[rev-vdW-DF2] Sc2Ge2Te5 (P-3m1, No. 164), neutral vacant Ge site, calculated in a cell of 36 atoms: avg. 1NN radial relaxation around the defect (+ outward, − inward) = -0.014 Å, maximum host-atom displacement Δr_max = 0.292 Å
[PBE] MgZnO2 (Cm), neutral O vacancy (next to 1 Mg and 3 Zn), under -2% of biaxial strain in the (10-10) plane, 32-atom cell: avg. 1NN radial relaxation around the defect (+ outward, − inward) = -0.050 Å, maximum host-atom displacement Δr_max = 0.660 Å
[r²SCAN+D3(BJ)] In3GaSe3S (P3m1, No. 156), neutral vacant Ga site, calculated in a cell of 32 atoms: avg. 1NN radial relaxation around the defect (+ outward, − inward) = -0.525 Å, maximum host-atom displacement Δr_max = 1.141 Å
[PBE] NbReSi (P31m, No. 157), neutral Re-on-Si antisite defect (6-fold site), calculated in a cell of 27 atoms: avg. 1NN radial relaxation around the defect (+ outward, − inward) = 0.131 Å, maximum host-atom displacement Δr_max = 0.216 Å
[rev-vdW-DF2] NbWSe4 (P-6m2, No. 187), neutral vacant Se site (next to 3 Nb), calculated in a cell of 24 atoms: avg. 1NN radial relaxation around the defect (+ outward, − inward) = 0.171 Å, maximum host-atom displacement Δr_max = 0.320 Å
[PBE] cuprite dicopper oxide, neutral vacant O site, calculated in a cell of 48 atoms: avg. 1NN radial relaxation around the defect (+ outward, − inward) = -0.329 Å, maximum host-atom displacement Δr_max = 0.329 Å
[PBEsol] Hf3Zr3CN5 (P2/m, No. 10), neutral vacant Zr site (next to 6 N), calculated in a cell of 24 atoms: avg. 1NN radial relaxation around the defect (+ outward, − inward) = 0.075 Å, maximum host-atom displacement Δr_max = 0.081 Å
[PBE] aluminum arsenide, neutral As-on-Al antisite defect, calculated in a cell of 32 atoms: avg. 1NN radial relaxation around the defect (+ outward, − inward) = 0.141 Å, maximum host-atom displacement Δr_max = 0.141 Å
[PBEsol] InGa2Al3As6 (Pm, No. 6), neutral vacant As site (site 3 of 6), calculated in a cell of 24 atoms: avg. 1NN radial relaxation around the defect (+ outward, − inward) = -0.158 Å, maximum host-atom displacement Δr_max = 0.790 Å
[PBEsol] Ge11Si3 (P1, No. 1), neutral vacant Ge site (site 1 of 11), calculated in a cell of 42 atoms: avg. 1NN radial relaxation around the defect (+ outward, − inward) = -0.379 Å, maximum host-atom displacement Δr_max = 0.409 Å
[PBEsol] In2GaP3 (P3m1, No. 156), neutral vacant P site (next to 1 Ga and 3 In), biaxially strained by +0.5% in the (0001) plane ({111} in cubic notation), cell of 24 atoms: avg. 1NN radial relaxation around the defect (+ outward, − inward) = -0.153 Å, maximum host-atom displacement Δr_max = 0.277 Å
[PBE] WTi2VO8 (Cmm2, No. 35), neutral vacant Ti site (site 1 of 2), calculated in a cell of 24 atoms: avg. 1NN radial relaxation around the defect (+ outward, − inward) = 0.133 Å, maximum host-atom displacement Δr_max = 0.332 Å